DFT results

CsRbCa2HfNb2O10 (space group P21) / r²SCAN / mean surface energy of the equilibrium shape: 0.20 J/m² / share of the equilibrium shape on its main form of face: 85 % / elongation of the equilibrium shape: 1.12
RbIn3Mo12Se5S7 (space group Pm) / r2SCAN+rVV10 / mean surface energy of the equilibrium shape: 0.37 J/m² / share of the equilibrium shape on its main form of face: 29 % / flatness of the equilibrium shape: 1.01 / elongation of the equilibrium shape: 4.61 / sphericity of the equilibrium shape: 0.72 / formation energy of a 5 nm particle: -0.560 eV per atom
MgF2 (space group Pnma) / r2SCAN+rVV10 / mean surface energy of the equilibrium shape: 0.67 J/m² / share of the equilibrium shape on its main form of face: 26 % / flatness of the equilibrium shape: 1.57 / elongation of the equilibrium shape: 1.04 / sphericity of the equilibrium shape: 0.89 / formation energy of a 5 nm particle: -3.703 eV per atom
KAlTa4Te4 (space group P4/m) / r2SCAN+rVV10 / mean surface energy of the equilibrium shape: 0.18 J/m² / share of the equilibrium shape on its main form of face: 92 % / flatness of the equilibrium shape: 1 / elongation of the equilibrium shape: 6.5 / sphericity of the equilibrium shape: 0.61 / formation energy of a 5 nm particle: -0.460 eV per atom
Y4Cu2O9 (space group P-421c) / r2SCAN+U (remark: with most of the surface rearranged) / mean surface energy of the equilibrium shape: 1.10 J/m² / share of the equilibrium shape on its main form of face: 61 % / flatness of the equilibrium shape: 1 / elongation of the equilibrium shape: 1.16 / sphericity of the equilibrium shape: 0.88 / formation energy of a 5 nm particle: -2.724 eV per atom
InCsB$_2$N$_2$ (space group P-6m2) / r2SCAN+rVV10 / mean surface energy of the equilibrium shape: 0.31 J/m² / share of the equilibrium shape on its main form of face: 82 % / flatness of the equilibrium shape: 8.1 / elongation of the equilibrium shape: 1 / sphericity of the equilibrium shape: 0.48
nickel ditelluride (NiTe$_2$) (space group Pnnm) / r²SCAN / mean surface energy of the equilibrium shape: 0.17 J/m² / share of the equilibrium shape on its main form of face: 41 % / flatness of the equilibrium shape: 1.14 / elongation of the equilibrium shape: 2.39 / sphericity of the equilibrium shape: 0.76 / formation energy of a 5 nm particle: -0.119 eV per atom
Ga$_4$Zn$_4$BaCs$_2$Sb$_8$O$_{32}$ (space group P-4), face: (1 2 2) / r²SCAN (remark: with most of the surface rearranged) / mean surface energy of the equilibrium shape: 0.49 J/m² / share of the equilibrium shape on its main form of face: 82 % / flatness of the equilibrium shape: 1 / elongation of the equilibrium shape: 3.08 / sphericity of the equilibrium shape: 0.75 / formation energy of a 5 nm particle: -1.723 eV per atom
RuCrSr$_2$O$_8$ (space group I-4m2) / r²SCAN / mean surface energy of the equilibrium shape: 0.40 J/m² / share of the equilibrium shape on its main form of face: 69 % / flatness of the equilibrium shape: 1 / elongation of the equilibrium shape: 1.85 / sphericity of the equilibrium shape: 0.83 / formation energy of a 5 nm particle: -2.103 eV per atom
Re$_2$Cu$_5$O$_{10}$ (space group P-1) / r²SCAN / mean surface energy of the equilibrium shape: 0.24 J/m² / share of the equilibrium shape on its main form of face: 38 % / flatness of the equilibrium shape: 1.23 / elongation of the equilibrium shape: 1.18 / sphericity of the equilibrium shape: 0.87 / formation energy of a 5 nm particle: -1.092 eV per atom
Zr$_2$Hf$_2$KN$_5$ (space group R-3m) / r2SCAN+rVV10 / mean surface energy of the equilibrium shape: 1.22 J/m² / share of the equilibrium shape on its main form of face: 55 % / flatness of the equilibrium shape: 2.2 / elongation of the equilibrium shape: 1 / sphericity of the equilibrium shape: 0.76 / formation energy of a 5 nm particle: -1.649 eV per atom
RbKHf6Ti9C12O6 (space group P312), face: (1 1 -4) / r²SCAN (remark: with most of the surface rearranged) / mean surface energy of the equilibrium shape: 0.73 J/m² / share of the equilibrium shape on its main form of face: 62 % / flatness of the equilibrium shape: 3.9 / elongation of the equilibrium shape: 1 / sphericity of the equilibrium shape: 0.64 / formation energy of a 5 nm particle: -1.535 eV per atom